Simulation summary

At the transition-state theory on ωB97M-V//r2SCAN+rVV10 level, the reaction C3H9OSi* + H* → C3H10OSi at a full inhibitor layer of (dimethylamino)trimethylsilane (bound by SiMe3(NMe2) + H* → SiC3H9* + C2H7N; 3.1 per nm²) on surface-hydroxylated (-111)-oriented monoclinic HfO2 carrying 2.3 terminally bound and 2.3 bridged OH per nm² (1.31 nm² of surface per supercell) (remark: r2SCAN+rVV10 missed its lab check on layers' densities and losses; a lower path may exist; the loss may only thin the layer) shows a log10(r_net / s⁻¹) per site at 150 °C, competing reactions neglected of -4.6, a log10(r_net / s⁻¹) per site at 250 °C, competing reactions neglected of -0.1, a log10(r_net / s⁻¹) per site at 350 °C, competing reactions neglected of 3.0 and a log10(r_net / s⁻¹) per site at 450 °C, competing reactions neglected of 5.2.
According to rev-vdW-DF2//r2SCAN+rVV10, (cyclopentadienyl)tris(dimethylamido)hafnium adsorbed on a full inhibitor layer of butanethiol (bound by BuSH → C4H9S* + ½ H2; 6.1 per nm²) on clean tungsten (110) surface (1.48 nm² of surface per supercell) (remark: not checked against measurements) has a molecular adsorption energy (negative if bound) of -0.47 eV.
According to transition-state theory on HSE06-D3(BJ)//r2SCAN+rVV10, the reaction O-H* + GaCl3 → O-GaCl2* + HCl at a full inhibitor layer of aniline (bound by aniline + OH* → C6H6N* + H2O; 4.5 per nm²), less one molecule per cell, on amorphous Al2O3 with 7.2 OH per nm² (1.11 nm² cell, gas at 10 Pa) (remark: not checked against measurements; one patch of a glass that a learned potential made; the slab has a lower form; with estimated vibrations) has an activation energy for reaction out of the adsorbed state from the Arrhenius equation at 250 °C of 0.81 eV, a log10 of the rate constant from the adsorbed state in s⁻¹ at 250 °C of 5.3, a log10 of the back-reaction rate constant in s⁻¹ at 250 °C of 8.6, an E_a for desorption of the gaseous product (Arrhenius, 250 °C) of 0.34 eV, a log10 k_des (k_des in s⁻¹) for the gaseous product at 250 °C of 11.6 and a log10 of the reactive sticking coefficient at 250 °C of -1.2.
At the RPBE//r2SCAN+rVV10 level, the reaction Ru(EtCp)2 → Ru(EtCp)* + EtCp* (Ru(EtCp)2 = bis(ethylcyclopentadienyl)ruthenium) on bare Cu(110) (1.08 nm² cell) (remark: not checked against measurements) shows a ΔE_rxn (separated reactants → adsorbed products) of 1.02 eV.
At the transition-state theory on HSE06-D3(BJ)//r2SCAN+rVV10 level, bis(ethylbenzene)molybdenum adsorbed on wurtzite CoO(0001) with 5.7 bridging OH per nm² (a model of cobalt's native oxide) (1.40 nm² cell) (remark: not checked against measurements) shows an Arrhenius activation energy for molecular desorption (250 °C) of 0.98 eV, a log10 of the rate constant for non-dissociative desorption in s⁻¹ at 150 °C of 6.7, a log10 of the rate constant for non-dissociative desorption in s⁻¹ at 250 °C of 8.9, a log10 of the rate constant for non-dissociative desorption in s⁻¹ at 350 °C of 10.4 and a log10 of the rate constant for non-dissociative desorption in s⁻¹ at 450 °C of 11.5.
At the transition-state theory on optB88-vdW//r2SCAN+rVV10 level, the reaction MoCl5 → MoCl5* (in which the surface's Si-Si bond parts) on Si(110), with one H on each top Si atom (1.25 nm² cell, gas at 10 Pa) (remark: r2SCAN+rVV10 missed its lab check on sticking probabilities; with estimated vibrations) shows a log10 of the rate constant from the adsorbed state in s⁻¹ at 250 °C of 5.4.
According to rev-vdW-DF2//r2SCAN+rVV10, the reaction [C6H5N]H* + MoO2(acac)2 → [C6H5N]MoO2(acac)* + Hacac (MoO2(acac)2 = bis(acetylacetonato)dioxomolybdenum) at a full inhibitor layer of aniline (bound by aniline → C6H6N* + ½ H2; 4.5 per nm²), less one molecule per cell, on clean (100)-oriented TiN surface (1.78 nm² of surface per supercell) (remark: not checked against measurements) has a ΔE_rxn (separated reactants → adsorbed products) of -0.28 eV and a ΔE_r for non-interacting reactants going to non-interacting products of -0.68 eV.
At the transition-state theory on rev-vdW-DF2//r2SCAN+rVV10 level, the reaction Ru(dmbd)(CO)3 → RuC9H10O3* (in which the surface's Si-N bond parts; Ru(dmbd)(CO)3 = tricarbonyl(2,3-dimethylbutadiene)ruthenium) on Si3N4 (amorphous, 4.3 F and 4.3 NH per nm² of surface) (1.16 nm² supercell, gas pressure 10 Pa) (remark: this method missed its lab check on sticking probabilities; its edge-sharing tetrahedra may be unusually reactive; one patch of a glass that a learned potential made; the product can fall back, so it assumes a further step that takes 1 s; the slab has a lower form; with estimated vibrations) shows a log10(r_net / s⁻¹) per site at 150 °C, competing reactions neglected of -18.4, a log10(r_net / s⁻¹) per site at 250 °C, competing reactions neglected of -15.4, a log10(r_net / s⁻¹) per site at 350 °C, competing reactions neglected of -13.7 and a log10(r_net / s⁻¹) per site at 450 °C, competing reactions neglected of -13.8.
At the rev-vdW-DF2//r2SCAN+rVV10 level, the reaction O-H* + MoO2Cl2 → O-MoO2Cl* + HCl at a full inhibitor layer of ethanol (bound by EtOH + OH* → C2H5O* + H2O; 3.4 per nm²), less one molecule per cell, on amorphous MoO3 with 4.1 OH per nm² (a model of molybdenum's native oxide) (1.46 nm² cell) (remark: not checked against measurements; one patch of a glass that a learned potential made) shows a ΔE_rxn (separated reactants → adsorbed products) of -0.23 eV.
At the transition-state theory on optB88-vdW//r2SCAN+rVV10 level, the reaction Ru(EtCp)2 → C14H17Ru* + H* (by C-H scission, with the H going to the surface's O; Ru(EtCp)2 = bis(ethylcyclopentadienyl)ruthenium) at a full inhibitor layer of butanethiol (bound by BuSH → C4H9S* + ½ H2; 5.7 per nm²), less one molecule per cell, on Ru(0001), with a quarter layer of O in hcp hollows (2×2) (1.76 nm² cell, gas at 10 Pa) (remark: not checked against measurements; from a constrained structure, not a true saddle; the inhibitors move aside, over an unknown barrier; the reference layer relaxed to a lower form; with estimated vibrations) shows a log10 of the rate constant from the adsorbed state in s⁻¹ at 250 °C of -20.9.
At the transition-state theory on optB88-vdW//r2SCAN+rVV10 level, the reaction Ge-H* + Si2H6 → Ge-SiH3* + SiH4 on Ge(100)-2×1:H, with a single H on every dimer atom (1.28 nm² supercell, gas pressure 10 Pa) (remark: r2SCAN+rVV10 missed its lab check on sticking probabilities; other bonds change too; with estimated vibrations) shows a log10(r_net / s⁻¹) per site at 150 °C, competing reactions neglected of -14.9, a log10(r_net / s⁻¹) per site at 250 °C, competing reactions neglected of -11.7, a log10(r_net / s⁻¹) per site at 350 °C, competing reactions neglected of -9.4 and a log10(r_net / s⁻¹) per site at 450 °C, competing reactions neglected of -7.8.
According to transition-state theory on HSE06-D3(BJ)//r2SCAN+rVV10, the reaction O-H* + Ru(EtCp)(NC4H4) → O-Ru(NC4H4)* + EtCpH (Ru(EtCp)(NC4H4) = (ethylcyclopentadienyl)(pyrrolyl)ruthenium) on methylated amorphous SiO2 with 2.8 × 10¹⁴ Si-CH3/cm² and 1.4 × 10¹⁴ OH/cm² (SiOCH model) (1.45 nm² supercell, gas pressure 10 Pa) (remark: r2SCAN+rVV10 missed its lab check on sticking probabilities; a lower path may exist; one patch of a glass that a learned potential made; the product can fall back, so it assumes a further step that takes 1 s; the slab may have a lower form) has a log10(r_net / s⁻¹) per site at 150 °C, competing reactions neglected of -22.3, a log10(r_net / s⁻¹) per site at 250 °C, competing reactions neglected of -17.4, a log10(r_net / s⁻¹) per site at 350 °C, competing reactions neglected of -14.2 and a log10(r_net / s⁻¹) per site at 450 °C, competing reactions neglected of -12.2.